Calculated properties

* lithium ruthenium chloride (LiRuCl$_6$) (P$\bar{1}$): HSE06 largest spin moment on one atom 2.046 μB
* strontium manganese tin oxide (Sr$_2$MnSnO$_6$) (I4/m), ε$_{biax}$ = -1.2% in the (001) plane: PBEsol largest spin moment on one atom 2.482 μB, energy relative to the unstrained cell 3.363 meV/atom, mean in-plane stress, positive in tension -3.809 GPa
* calcium ruthenium oxide (CaRuO$_4$) (I4$_1$/a), ε$_{biax}$ = -0.5% in the (001) plane: vdW-DF-cx largest spin moment on one atom 0.931 μB
* VGaFe$_2$ intermetallic (P4/mmm), using the VGaRu$_2$ cell parameters: PBEsol largest spin moment on one atom 0.000 μB
* MoF3 (R-3c): PBEsol+SOC (remark: not the ground state) largest spin moment on one atom 2.573 μB, largest orbital moment on one atom, in size 0.079 μB; vs experimental value: ordered moment 3 μB (rhombohedral VF3 type, for Mo, approximate, neutron diffraction)
* Sr2MnO3 (Immm), -0.5% uniaxial strain along [010]: HSE06 (remark: doubtful: the k-mesh, or the interpolation on it, may be too coarse) largest spin moment on one atom 3.457 μB
* barium vanadium oxide (Ba$_2$VO$_4$) (I4/mmm), ε$_{biax}$ = +2% in the (100) plane: HSE06 largest spin moment on one atom 0.847 μB, energy relative to the unstrained cell 6.643 meV/atom, mean in-plane stress, positive in tension 3.355 GPa
* Sr$_2$MnHgO$_2$Se$_2$ (Cm): r²SCAN+rVV10 largest spin moment on one atom 3.881 μB
* cadmium manganese telluride (CdMnTe$_2$) (Pmm2): AK13 (remark: not the ground state) largest spin moment on one atom 4.537 μB
* CrWCl4F2 (P-1): HSE06 largest spin moment on one atom 3.197 μB
* VSnS$_2$Se$_2$ (P$\bar{3}$m1), ε$_{biax}$ = +2% in the (0001) plane: HSE06+D3(BJ) largest spin moment on one atom 1.319 μB, energy relative to the unstrained cell 7.659 meV/atom, mean in-plane stress, positive in tension 2.873 GPa
* ilmenite-type NiTiO$_3$, uniaxial strain ∥ [1$\bar{1}$00]: +3%: LDA (remark: not the ground state) largest spin moment on one atom 1.497 μB; vs experimental value: unstrained NiTiO3 (R-3): ordered moment 2.3 μB (for Ni, neutron diffraction)
* Sc3VO4Br4 (Fmm2): rev-vdW-DF2+U largest spin moment on one atom 1.912 μB
* CrTiSi3C5 (P3m1): HISS largest spin moment on one atom 2.235 μB
* AcCuTeO$_6$ (P312), strained +1.2% in shear between [11$\bar{2}$0] and [0001]: mBEEF largest spin moment on one atom 0.991 μB
* silver manganese indium telluride (AgMn$_2$InTe$_4$) (I$\bar{4}$2m), ε$_{biax}$ = -1.5% in the (001) plane: PBEsol+U largest spin moment on one atom 4.542 μB